Calculated properties

NbWSe4 in C2/m, +2% biaxial strain in the (100) plane by PBE+D3(BJ) (remark: doubtful) => near-Fermi-level density of states (DOS, window half-width ≈ 0.4 eV) 0.461 states/eV per atom
Mo3ReS8 in P-6m2, biaxial ε∥ = -1.2%, (0001) plane by rev-vdW-DF2 => near-Fermi-level density of states (DOS, window half-width ≈ 0.4 eV) 0.252 states/eV per atom